Calculated properties

crystal; case; method; remark; result
short-circuited Ru(0001)/HfO2(100)/Ru(0001) capacitor with a tetragonal (P42/nmc) film; 8 cation planes thick, clamped to the polar phase's lattice, pseudocubic indices, fourfold axis in the plane along the polar phase's long axis, hcp Ru strained to fit the film, abrupt single-domain model; LDA on r²SCAN+rVV10 geometries; "not checked against measurements; the electrode is strained by up to 6.4%; the film's middle turned polar"; energy relative to the same capacitor with the film in the polar phase 65 meV per formula unit
a shorted capacitor of monoclinic (P21/c) Hf0.5Zr0.5O2 (001) between Ir(110) electrodes; 8 cation planes thick, ordered alloy, clamped to the polar phase's lattice, twofold axis a along the polar phase's long axis, fcc Ir strained to fit the film, abrupt single-domain model; LDA on r²SCAN+rVV10 geometries; not checked against measurements; "energy relative to the same capacitor with the film in the polar phase -21 meV per formula unit; interfacial and field component of the energy relative to the capacitor with a polar film 0.19 J/m^2"